1. densified a-SiO2, one Kr atom: rev-vdW-DF2 on r2SCAN+rVV10 geometries (remark: not checked against measurements; the glass is a bond-switching model) overall permeation barrier along the optimal minimum-energy path (MEP) through the glass, referenced to the isolated gas species (5-cell median) 3.02 eV, median Ea for diffusion (highest transition state on the easiest route through the glass vs. the most stable site, n = 5 cells) 2.77 eV